First-principles data

We ran HSE03 on a (001)-oriented VSiO3 surface (C2/c) (7.4 Å thick layer) (remark: not the ground state) and found that its magnetization M is 0.47 μ_B/atom.
When a (100)-oriented Al3Mn surface (P4_2/mnm) (12.4 Å thick layer) is calculated with PBEsol, the work function Φ is 4.10 eV.